Calculated properties

ErCo₃B₂ (P6/mmm, #191) by r²SCAN => PDOS(EF) of erbium 5d orbitals per eV per atom of Er 0.18, PDOS(EF) of cobalt 3d orbitals per eV per atom of Co 0.43, PDOS(EF) of boron 2p orbitals per eV per atom of B 0.19
La₆Co₃Te (P2₁/m, #11) by r²SCAN => PDOS(EF) of lanthanum 5d orbitals per eV per atom of La 0.74, PDOS(EF) of lanthanum 4f orbitals per eV per atom of La 0.067, PDOS(EF) of cobalt 3d orbitals per eV per atom of Co 0.23, PDOS(EF) of tellurium 5s orbitals per eV per atom of Te 0.010, PDOS(EF) of tellurium 5p orbitals per eV per atom of Te 0.082
Sc₃Fe₂Zn (P4/mmm, #123) by r²SCAN => PDOS(EF) of scandium 3d orbitals per eV per atom of Sc 0.60, PDOS(EF) of iron 3d orbitals per eV per atom of Fe 0.45, PDOS(EF) of zinc 3d orbitals per eV per atom of Zn 0.014
Ni₅Si₂ (C2/c, #15) by r²SCAN => PDOS(EF) of nickel 3d orbitals per eV per atom of Ni 0.50, PDOS(EF) of silicon 3p orbitals per eV per atom of Si 0.24
La₃Ni₈Ga (R3m, #160) by r²SCAN => PDOS(EF) of lanthanum 5d orbitals per eV per atom of La 0.41, PDOS(EF) of lanthanum 4f orbitals per eV per atom of La 0.054, PDOS(EF) of nickel 3d orbitals per eV per atom of Ni 0.52, PDOS(EF) of gallium 4s orbitals per eV per atom of Ga 0.036, PDOS(EF) of gallium 4p orbitals per eV per atom of Ga 0.58
Mg7Ni2Cu2 (C2/m) by r²SCAN => PDOS(EF) of nickel 3d orbitals per eV per atom of Ni 0.59, PDOS(EF) of copper 3d orbitals per eV per atom of Cu 0.067
Y₄IrGa₃ (Pmm2, #25) by r²SCAN => PDOS(EF) of yttrium 4d orbitals per eV per atom of Y 0.90, PDOS(EF) of iridium 5d orbitals per eV per atom of Ir 0.42, PDOS(EF) of gallium 4s orbitals per eV per atom of Ga 0.018, PDOS(EF) of gallium 4p orbitals per eV per atom of Ga 0.47
TaRh₂Pt₆ (P4₂/mnm, #136) by r²SCAN => PDOS(EF) of tantalum 5d orbitals per eV per atom of Ta 0.19, PDOS(EF) of rhodium 4d orbitals per eV per atom of Rh 1.37, PDOS(EF) of platinum 5d orbitals per eV per atom of Pt 0.83